Calculated properties

Within PET-OMAD-S (machine-learned potential), Bi (space group P63/mmc) is found to have an energy per atom referenced to the Pnma structure of 101.1 meV atom⁻¹. Hg4SeTe4Zn (space group Cm) was studied in DFT (r2SCAN) (remark: without LO-TO splitting), where its highest phonon wavenumber at q = 0 (without LO–TO splitting) equals 198 cm⁻¹. Within r²SCAN+D3(BJ), IN3O3Ru (space group P63mc) is found to have a heat of formation of -0.11 eV/atom. TiNi2Si6 (space group Immm) (-1% biaxial strain in the (010) plane) was studied in MACE-MPA-0 (machine-learned potential), where its mean atomic volume equals 14.0 Å³ per atom.